Simulation summary

DFT (r2SCAN) gives a LiIr4Al3(114) slab (I4/mmm) a work function φ of 4.79 eV.